Simulation summary

Crystal  Space group  Theory  Remark  Result
SrTiNb$_{2}$N$_{5}$  No. 71  r2SCAN  -  magnetic moment 0.0 μB per atom
DyFeC  P42/mmc  r2SCAN  not an altermagnet  spin polarisation of a current along its best direction 0.00 %; largest altermagnetic splitting 0.00 eV; mean altermagnetic splitting 0.000 eV
La$_{2}$Yb$_{2}$Te$_{5}$  No. 11  r2SCAN+rVV10  -  volume 33 Å³ per atom
ZnZrO$_{3}$  No. 186  r2SCAN  -  volume 12 Å³ per atom